At the PBEsol on HSE06 geometries level, an osmium-for-aluminum substitution in w-aluminium nitride (charge +2, spin 1/2, about Cs symmetry, nucleus: Al with 4 N at 1.85 to 1.97 Å, 3.15 Å from the atom with the most spin, mean of 2 alike) (remark: the isotropic part lacks core polarization) shows an isotropic ²⁷Al hyperfine coupling a of 14.1 MHz and an axial ²⁷Al hyperfine coupling b (A∥ = a + 2b) of 2.29 MHz.
At the PBEsol on HSE06 geometries level, a calcium-for-aluminum substitution paired with a germanium-for-aluminum substitution in sapphire (aluminum(III) oxide) (charge +1, spin 1/2, about C1 symmetry, nucleus: Al with 6 O at 1.80 to 2.18 Å, 2.18 Å from the atom with the most spin) (remark: the isotropic part lacks core polarization) shows an isotropic ²⁷Al hyperfine coupling a of -14.2 MHz and an axial ²⁷Al hyperfine coupling b (A∥ = a + 2b) of 0.07 MHz.